Calculated properties

| Formula | Space group | Functional | Remark | Result |
|---|---|---|---|---|
| MoS4VW | Cm | r2SCAN | not the ground state | mean Mo–neighbor distance (6 nearest neighbors) 2.485 Å; mean W–neighbor distance (6 nearest neighbors) 2.473 Å |
| MgMoSe4 | C2/c | r2SCAN+rVV10 | - | mean Mo–neighbor distance (6 nearest neighbors) 2.547 Å |
| Mo2S5SeSn | Cm | r2SCAN+rVV10 | - | mean Mo–neighbor distance (6 nearest neighbors) 2.466 Å |
| MoWO6 | Pma2 | HSE06 | - | mean Mo–neighbor distance (6 nearest neighbors) 1.931 Å |
| Ta2MoWS8 | P1 | r2SCAN+D3(BJ) | - | mean Mo–neighbor distance (6 nearest neighbors) 2.423 Å |